Computed values

DFT (PBEsol) run on LaAg4 (space group I4/mmm) finished: cell volume per atom = 21 Å^3/atom
r2SCAN meta-GGA run on CoNi2InSb (space group P3m1) finished: electronic density of states near the Fermi level (within about 0.2 eV) = 0.731 states/eV per atom, direction-averaged Drude plasma frequency = 4.634 eV, Drude ħω_p (ab-plane component) = 5.350 eV, Drude plasma energy ħω_p along the c axis = 2.680 eV, ⟨ρλ⟩ (orientational average) = 9.784 10⁻¹⁶ Ω m², (ρλ)_ab = 7.457 10⁻¹⁶ Ω m²
r2SCAN meta-GGA run on SrP (space group C2/m) finished: mean bond length between the Sr site and its 8 nearest neighbours = 3.203 Å
WC run on Cd3ZnSe3Te (space group P3m1) finished: calculated bandgap = 0.4 eV
HISS+SOC run on In4Al3P6As (space group Cm) finished: calculated smallest direct gap = 2.612 eV
r2SCAN+rVV10 run on Rh2CuGe (space group Fm-3m) finished: formation energy per atom = -0.4 eV/atom
HSE06 hybrid DFT run on Rb2LiBi (space group Cmcm), under biaxial strain of +1% in the (001) plane finished: lowest optical phonon frequency at Γ (imaginary shown as negative) = 39.40 cm^-1
r2SCAN meta-GGA run on In2Al2As3P (space group Amm2) finished: formation energy per atom = -0.5 eV/atom